[PET-MAD-S 1.6 (machine-learned potential)] SrW2O6 (space group C2/m) (remark: without LO-TO splitting): highest Γ-point phonon frequency = 768 cm⁻¹
[HSE06] CaPdAl₂Si (space group Fmm2, orthorhombic): density of states within about 0.4 eV of the Fermi energy = 0.198 states/eV per atom
[N12] CN, (010)-cut slab, roughly 11 Å in thickness, outermost C sites occupied by Ge: density of states within about 0.2 eV of the Fermi energy = 0.180 states/eV per atom
[r2SCAN+rVV10] SrCoSeO₆ (112̄0) (space group P312, trigonal), 4.9 Å thick: ionization energy = 7.05 eV